| formula | symmetry | case | theory | result |
|---|---|---|---|---|
| Ag₂Br₈CsMo | P1̄, #2 | - | r2SCAN+U+rVV10 shifted to the HSE06 gap | principal index of refraction at λ = 589 nm with vibration direction 37° from c 2.04; refractive index n at 22° from [100] (λ = 589 nm) 1.92; refractive index at 589 nm in a direction 42° from the b axis 2.39 |
| Pd₅Y₂Zn₅ | Pmmm, #47 | - | DFT (r2SCAN) | unscreened intraband plasma energy 5.27 eV; minimum unscreened ħω_p over polarizations 4.45 eV; lowest plasmon excitation energy 11.79 eV; negative of the ratio of the real to the imaginary part of the permittivity at 633 nm 0.83; percentage of solar radiation absorbed by an opaque slab 32 %; T_vis of a 10 nm film 41 % |
| F₄MgMn | C2/c, #15 | - | r2SCAN+U | net magnetization 0.00 Bohr magnetons per atom |
| As₂Au₂K₃Na | Pm, #6 | - | r2SCAN+rVV10 | effective mass of electrons 0.29 m_e |
| BrO₄ThV | C2/m, #12 | - | DFT (r2SCAN) | average atomic basin volume of thorium from Bader analysis 18.1 Å³; average atomic basin volume of vanadium from Bader analysis 7.6 Å³; average atomic basin volume of oxygen from Bader analysis 16.1 Å³; average atomic basin volume of bromine from Bader analysis 34.8 Å³ |
| CsKGeF6 | P312 | - | DFT (r2SCAN) | EFG Vzz (Cs) -1.83 ×10²¹ V/m²; Cs-site field-gradient asymmetry parameter 0.00; absolute value of the nuclear quadrupole coupling constant of cesium 0.151 MHz; maximum cesium nuclear quadrupole resonance (NQR) frequency 0.032 MHz; EFG Vzz (K) 3.14 ×10²¹ V/m²; K-site field-gradient asymmetry parameter 0.00 |
| Cr₃Nb₂Ru | P6₃/mmc, #194 | - | DFT (r2SCAN) | Nb 4d partial density of states at the Fermi level per eV per Nb atom 0.94; Cr 3d partial density of states at the Fermi level per eV per Cr atom 0.94; Ru 4d partial density of states at the Fermi level per eV per Ru atom 0.78 |
| GaTiSbO6 | P42nm | 121Sb Mössbauer spectrum | DFT (r2SCAN) | chemical isomer shift of antimony with respect to InSb 8.33 mm/s; Mössbauer quadrupole coupling of antimony 1.97 mm/s; EFG Vzz (Sb) -4.50 ×10²¹ V/m²; Sb-site field-gradient asymmetry parameter 0.20 |
| Cu6Al | R-3 | - | DFT (r2SCAN) | atomic volume 11.9 A^3/atom |
| AuCd₂Na₃O₆ | C2/m, #12 | - | DFT (r2SCAN) | first-neighbor distance r(Au–O) 2.03 Å; first-neighbor distance r(Cd–O) 2.30 Å; first-neighbor distance r(Na–O) 2.34 Å |
| BrCl₃Cs₂Pd | Amm2, #38 | - | r2SCAN+rVV10 | per-atom electron population of the occupied Cs(5p) states 6.0; centroid of the occupied Cs 5p PDOS (E_VBM = 0) -6.72 eV; per-atom electron population of the occupied Pd(4d) states 8.8; centroid of the occupied Pd 4d PDOS (E_VBM = 0) -1.38 eV; per-atom electron population of the occupied Br(4p) states 5.5; centroid of the occupied Br 4p PDOS (E_VBM = 0) -1.56 eV |
| LiPdF4 | P21/c | - | DFT (r2SCAN) | formation energy from the elements -2.06 eV per atom |